{"formula": "L12 PdCu3", "case": "point defect Sc_Pd, 1 of 8 replaced", "xc": "r2SCAN+SOC", "substitutional energy [eV]": 0.0}
{"formula": "MoAl5", "sg": "R-3c", "case": "point defect Ga_Al (next to 9 Al and 3 Mo), 1 of 40 replaced", "xc": "HSE06", "substitutional energy [eV]": 0.3}
{"formula": "ordered Sc0.8Ga0.2N", "sg": "I4/mmm", "case": "point defect In_Sc (site 2 of 2), 1 of 20 replaced", "xc": "vdW-DF-cx", "remark": "doubtful: it includes the strain energy of another functional's geometry", "substitutional energy [eV]": 5.1}
{"formula": "BaTiO3", "sg": "P2_1/m", "case": "point defect Y_Ba, 1 of 6 replaced", "xc": "HSE06", "substitutional energy [eV]": 0.0}
{"formula": "RbLiZnO2", "sg": "I-4m2", "case": "point defect Na_Li, 1 of 5 replaced", "xc": "PET-OMat-S (machine-learned potential)", "substitutional energy [eV]": 1.6}
{"formula": "Hf2TiSe4Te2", "sg": "C2/m", "case": "point defect La_Hf, 1 of 6 replaced", "xc": "BEEF-vdW", "remark": "doubtful: it includes the strain energy of another functional's geometry", "substitutional energy [eV]": -0.2}
{"formula": "LaNiSiN", "sg": "P4/nmm", "case": "point defect C_N, 1 of 8 replaced", "xc": "SCAN+rVV10", "remark": "doubtful: it includes the strain energy of another functional's geometry", "substitutional energy [eV]": 2.9}
{"formula": "BaAuZnIn", "sg": "R3m", "case": "Cd substituting for In, 1 in 8", "xc": "r2SCAN", "substitutional energy [eV]": 0.2}
{"formula": "YSc3In2N6", "sg": "Pm", "case": "point defect Pb_In (site 2 of 2), 1 of 4 replaced", "xc": "r2SCAN+SOC", "remark": "doubtful: it includes the strain energy of another functional's geometry", "substitutional energy [eV]": 3.2}
{"formula": "Ga3AlN3As", "sg": "Pm", "case": "point defect Sn_Ga (site 4 of 6), 1 of 12 replaced", "xc": "LDA", "remark": "doubtful: it includes the strain energy of another functional's geometry", "substitutional energy [eV]": 1.2}
{"formula": "YBiO3", "sg": "C2/c", "case": "Sn substituting for Bi, 1 in 8", "xc": "PBEsol", "substitutional energy [eV]": 0.4}
{"formula": "MAX-phase Ta2GaC", "case": "point defect P_C, 1 of 8 replaced", "xc": "r2SCAN+SOC", "remark": "doubtful: it includes the strain energy of another functional's geometry", "substitutional energy [eV]": 2.4}
{"formula": "Cs2TaClBr5", "sg": "I4mm", "case": "point defect S_Cl, 1 of 4 replaced", "xc": "PET-OMAD-S (machine-learned potential)", "substitutional energy [eV]": 0.2}
{"formula": "Be2Cd2Zn3S7", "sg": "Cm", "case": "Cu substituting for Cd (site 2 of 2), 1 in 6", "xc": "PET-OMat-S (machine-learned potential)", "substitutional energy [eV]": 0.9}
{"formula": "ZrPtSi", "sg": "P6_3mc", "case": "point defect Ni_Pt, 1 of 12 replaced", "xc": "r2SCAN+rVV10", "substitutional energy [eV]": 0.8}
{"formula": "wurtzite ZnTe", "sg": "P6_3mc", "case": "point defect P_Te, 1 of 18 replaced", "xc": "HSE06", "remark": "doubtful: it includes the strain energy of another functional's geometry", "substitutional energy [eV]": 1.7}